DFT results

Within r²SCAN, ScCaAs (I4/mmm, no. 139) is found to have an average volume per atom of 23.8 A^3/atom.